LDA run on Ti4AlGaC2 (P-6m2) finished: volume = 13 A^3/atom
MACE-MPA-0 (machine-learned potential) run on tetragonal Cr-V-Al compound CrVAl (I4mm) finished: incompressibility = 160 GPa
PBEsol run on tetragonal Lu-Zr-In-Al compound LuZrInAl (P4mm) (remark: without LO-TO splitting) finished: top zone-centre optical mode = 286 cm-1
MS-PBEl run on cubic Mn3As (manganese arsenide) (Pm-3n) finished: calculated VBM–CBM gap = 0.0 eV